Calculated properties

Within DFT-r2SCAN, the zirconium nickel tin antimonide Zr10NiSnSb4 (space group No. 97) is found to have a states at Fermi level with spin-orbit coupling of 0.71 per eV per atom. the hafnium tantalum niobium carbide HfTaNb2C4 (space group No. 10) was studied in DFT-r2SCAN, where its field gradient Vzz (Hf) equals -2.32 ×10²¹ V/m², its field gradient's asymmetry (Hf) equals 0.43, its quadrupole coupling size (Hf) equals 189 MHz, its highest NQR line (Hf) equals 39.7 MHz, its field gradient Vzz (Ta) equals -5.00 ×10²¹ V/m² and its field gradient's asymmetry (Ta) equals 0.46. Within DFT-r2SCAN, CaNiPt (space group Imma) is found to have a shear modulus of 55.7 GPa, a Young's modulus of 146 GPa, a Poisson ratio of 0.31, a density of 9.69 g/cm³, a hydrostatic bulk modulus of 126 GPa and a universal anisotropy index of 0.20. Within DFT-r2SCAN, the zinc phosphide ZnP (space group No. 61) is found to have a hole mass (along c) of 0.27 m_e, a hole mass (along a) of 0.38 m_e and a hole mass (along b) of 0.88 m_e.